Calculated properties

Compound	Symmetry	Case	Functional	Remark	Result
Ge2Ti2W(101) surface	P4/mbm, no. 127	12.3 Å film	r2SCAN meta-GGA	-	density of electronic states g(E) within roughly 0.2 eV on either side of the Fermi level 0.553 states/eV per atom
NbZr2	P4/nmm, no. 129	-	HSE06 hybrid DFT	-	density of electronic states g(E) within roughly 0.2 eV on either side of the Fermi level 1.183 states/eV per atom
Pd3Te2	R32, no. 155	-	SG4	-	density of electronic states g(E) within roughly 0.2 eV on either side of the Fermi level 0.340 states/eV per atom
CoNi4Pt5(110) surface	P4/mmm, no. 123	3.8 Å film	r2SCAN meta-GGA	-	density of electronic states g(E) within roughly 0.2 eV on either side of the Fermi level 0.998 states/eV per atom; spin polarization around the Fermi energy -67.16 %; maximum atom-resolved spin moment 2.333 μB
Pd4In3Al	P4/mmm	(110) surface, 11.1 Å film	HSE06 hybrid DFT	-	density of electronic states g(E) within roughly 0.2 eV on either side of the Fermi level 0.295 states/eV per atom
AlGa2Mn3(100) surface	Cmmm, no. 65	7.6 Å film	DFT (PBEsol)	doubtful	density of electronic states g(E) within roughly 0.2 eV on either side of the Fermi level 0.708 states/eV per atom; spin polarization around the Fermi energy 4.65 %
SnZr3	-	(001) film, about 10 Å thick	DFT (PBEsol)	-	density of electronic states g(E) within roughly 0.2 eV on either side of the Fermi level 1.254 states/eV per atom
AlCe2Ru2	-	(010) film, about 10 Å thick, with La for the outermost Ce	DFT (PBEsol)	-	density of electronic states g(E) within roughly 0.2 eV on either side of the Fermi level 0.962 states/eV per atom
SiTi2Zn5(100) surface	Pbam, no. 55	13.7 Å film	DFT (PBEsol)	-	density of electronic states g(E) within roughly 0.2 eV on either side of the Fermi level 0.575 states/eV per atom
Au3V(001) surface	P4/nmm, no. 129	13.3 Å film	HSE06 hybrid DFT	-	density of electronic states g(E) within roughly 0.2 eV on either side of the Fermi level 0.491 states/eV per atom
CrTa12(10-11) surface	R-3m, no. 166	13.8 Å film	rMS-RPBEl	-	density of electronic states g(E) within roughly 0.2 eV on either side of the Fermi level 1.015 states/eV per atom
HfSiTi(010) surface	Pnma, no. 62	7.3 Å film	DFT (PBEsol)	-	density of electronic states g(E) within roughly 0.2 eV on either side of the Fermi level 1.055 states/eV per atom
Rh2Sn3(11-20) surface	P6_3/mmc, no. 194	4.2 Å film	r2SCAN+D3(BJ)-ATM	-	density of electronic states g(E) within roughly 0.2 eV on either side of the Fermi level 0.826 states/eV per atom
ScTe2Y2(101) surface	P4/mbm, no. 127	12.4 Å film	HSE12s	-	density of electronic states g(E) within roughly 0.2 eV on either side of the Fermi level 0.733 states/eV per atom
Al2CTi6	-	(111) film, about 14 Å thick (on the ordered crystal's own axes), with Cd for the outermost Al	r2SCAN meta-GGA	-	density of electronic states g(E) within roughly 0.2 eV on either side of the Fermi level 0.826 states/eV per atom; spin polarization around the Fermi energy -11.78 %; maximum atom-resolved spin moment 0.478 μB
MgCu2Zn4	R-3m	(0001) surface, 18.5 Å film	DFT (PBEsol)	-	density of electronic states g(E) within roughly 0.2 eV on either side of the Fermi level 0.272 states/eV per atom
GdScSi(100) surface	I4/mmm, no. 139	4.2 Å film	DFT (PBEsol)	-	density of electronic states g(E) within roughly 0.2 eV on either side of the Fermi level 1.634 states/eV per atom; spin polarization around the Fermi energy -16.54 %; maximum atom-resolved spin moment 7.149 μB
Se6Ti2V	C2/m, no. 12	sheet, 2 layers	mBEEF	-	density of electronic states g(E) within roughly 0.2 eV on either side of the Fermi level 0.350 states/eV per atom; spin polarization around the Fermi energy 65.55 %; maximum atom-resolved spin moment 1.658 μB
Mo2Ta2W(010) surface	Fmm2, no. 42	6.8 Å film	DFT (PBEsol)	-	density of electronic states g(E) within roughly 0.2 eV on either side of the Fermi level 1.003 states/eV per atom
Ti2TaCo3	P4/mmm	(101) surface, 8.2 Å film	DFT (PBEsol)	-	density of electronic states g(E) within roughly 0.2 eV on either side of the Fermi level 0.858 states/eV per atom
Y2Pt2In	P4/mbm	(100) surface, 11.5 Å film	SCAN+rVV10	doubtful	density of electronic states g(E) within roughly 0.2 eV on either side of the Fermi level 0.550 states/eV per atom
NbTi(110) surface	I4/mmm, no. 139	14.7 Å film	HSE06 hybrid DFT	-	density of electronic states g(E) within roughly 0.2 eV on either side of the Fermi level 1.183 states/eV per atom
SSb4Sc5(001) surface	I4/mmm, no. 139	14.2 Å film	v2-sregTM	-	density of electronic states g(E) within roughly 0.2 eV on either side of the Fermi level 0.269 states/eV per atom
BaPt2Y(110) surface	P4/mmm, no. 123	10.1 Å film	PBEsol+SOC	doubtful	density of electronic states g(E) within roughly 0.2 eV on either side of the Fermi level 0.478 states/eV per atom
PtSn2(100) surface	P2_1/c, no. 14	12.1 Å film	HSE06 hybrid DFT	-	density of electronic states g(E) within roughly 0.2 eV on either side of the Fermi level 0.390 states/eV per atom
Ba5Ca(10-10) surface	P-62m, no. 189	19.1 Å film	r2SCAN+SOC	doubtful: the cells may differ in a second way, such as a distortion that only some of them made, so their differences needn't come from the stated change	density of electronic states g(E) within roughly 0.2 eV on either side of the Fermi level 1.634 states/eV per atom
As2GaY6(10-10) surface	P-62m, no. 189	20.3 Å film	HISS	-	density of electronic states g(E) within roughly 0.2 eV on either side of the Fermi level 0.645 states/eV per atom
Ru5Rh	C2/m	(100) surface, 14.1 Å film	r2SCAN meta-GGA	-	density of electronic states g(E) within roughly 0.2 eV on either side of the Fermi level 1.011 states/eV per atom
Au2NiSc3(10-10) surface	P-3m1, no. 164	4.0 Å film	DFT (PBEsol)	-	density of electronic states g(E) within roughly 0.2 eV on either side of the Fermi level 0.999 states/eV per atom
CuMoPt2(110) surface	P4/mmm, no. 123	3.9 Å film	r2SCAN+SOC	doubtful	density of electronic states g(E) within roughly 0.2 eV on either side of the Fermi level 0.997 states/eV per atom
Al2CuGaIr2Ti3(010) surface	Amm2, no. 38	18.6 Å film	r2SCAN meta-GGA	-	density of electronic states g(E) within roughly 0.2 eV on either side of the Fermi level 0.523 states/eV per atom
Cu3Ge2Sr(100) surface	C2/m, no. 12	7.1 Å film	DFT (PBEsol)	doubtful	density of electronic states g(E) within roughly 0.2 eV on either side of the Fermi level 0.500 states/eV per atom